Calculated properties

MoO$_2$F$_2$* + Al* → MoO$_2$F* + AlF* on Mo(110) (14.3 Al/nm² precoverage), slab cell with a surface area of 1.12 nm² / harmonic transition-state theory on r2SCAN+rVV10//rev-vdW-DF2 (remark: the same calculation in rev-vdW-DF2 missed its lab check on clean surfaces' barriers; an adsorbed state may be short-lived; it may split as it lands; the path may rise further; only an estimate, as no saddle converged; may be too fast, as any rise to the separated fragments isn't counted; further bonds break past the saddle) / log₁₀(k$_1$/s⁻¹), forward step, per site with θ = 1 for each adsorbed reactant, T = 200 °C 1.6 / log₁₀(k$_1$/s⁻¹), forward step, per site with θ = 1 for each adsorbed reactant, T = 300 °C 3.7 / log₁₀(k$_1$/s⁻¹), forward step, per site with θ = 1 for each adsorbed reactant, T = 400 °C 5.2
hexagonal Ti$_3$SiC$_2$ (space group P6$_3$/mmc), osmium diffusion via vacancies, on the Si sublattice, in a pair with one Si vacancy / RPBE on r2SCAN geometries (remark: the same calculation in r2SCAN missed its lab check) / E$_a$ for diffusion at constant c$_v$ 0.72 eV
6-layer stack of MoS$_2$ in AbA BcB CaC AbA BcB AbA stacking, stacking notation starts at the bottom, capitals mark anions / optB86b-vdW (remark: not checked against measurements) / VBM relative to the vacuum level above -5.487 eV / CB edge position vs. top vacuum level -4.600 eV
boron grain-boundary diffusion along the CSL Σ5 (210)[001] symmetric tilt boundary in face-centred cubic copper / DFT (PBEsol) (remark: the same calculation in r2SCAN missed its lab check) / E$_m$ of interstitial B along [001] 1.07 eV
periclase (MgO), complex formed by titanium on the magnesium site and aluminum on the magnesium site, charge +1, spin 1, about C2v symmetry, nucleus: Ti with 6 O at 2.14 to 2.17 Å, part of the defect and with the most spin / PBEsol on HSE06 geometries (remark: not checked against measurements) / nuclear quadrupole coupling constant C$_Q$ of ⁴⁷Ti -33.3 MHz
cubic C (space group Fd-3m), complex formed by a substitutional oxygen atom and a substitutional magnesium atom, charge +1, spin 3/2, about Cs symmetry, nucleus: O with 2 C at 1.42 Å and 1 Mg at 1.72 Å, part of the defect, 2.09 Å from the atom with the most spin / hybrid DFT (HSE06) (remark: the ground state is unsure) / isotropic ¹⁷O hyperfine constant A$_{iso}$ -56.1 MHz / ¹⁷O anisotropic hfi parameter (A∥ − a)/2 -5.16 MHz / ¹⁷O C$_Q$ -12.4 MHz / EFG asymmetry parameter η 0.58 / Voronoi spin population of the atom 0.101 electrons / spin-up minus spin-down s occupation in the atom's PAW sphere 0.018 electrons
conversion of aqueous [Au(C$_2$HO$_4$)(H$_2$O)$_3$]²⁺ to [Au(C$_2$O$_4$)(H$_2$O)$_2$]⁺ and H⁺ accompanied by loss of one H$_2$O, ligand, in any protonation state: oxalate / ωB97M-V/SMD//B3LYP-D4 with 12 explicit outer waters plus a DLPNO-CCSD(T) correction found without them (remark: the same calculation in ωB97M-V/SMD missed its lab check; the method's mean absolute error on like measurements is 1.9 log units; a species may have a lower form) / −log₁₀ K$_a$ (T = 25 °C) -8.8
amorphous Zn2SiO4, reaction Si-O + H2 → Si-H + H-O of one molecule with one Si-O bond, at one 1.62 Å bond picked for a low transition state, with the attacked Si bonded to 4 O, and the leaving O to 1 Si and 2 Zn at angles of 120° and 141° to the bond / transition-state theory on r2SCAN+rVV10 (remark: not checked against measurements; a learned potential made the glass; other bonds change too; the search is unsure in glasses with a metal; reducing the cations instead may be far more favourable; rough, as the saddle's unstable mode wasn't resolved; the attacked bond doesn't fully break; no tunnelling or back reaction) / log₁₀ k (k in s⁻¹, from the reactant complex, 400 °C) 4.5 / base-10 logarithm of the per-bond reaction rate in s⁻¹ under equilibrium with the gas phase (p = 1 bar, T = 400 °C) -5.2 / log₁₀ k (k in s⁻¹, from the reactant complex, 900 °C) 7.6 / base-10 logarithm of the per-bond reaction rate in s⁻¹ under equilibrium with the gas phase (p = 1 bar, T = 900 °C) -0.4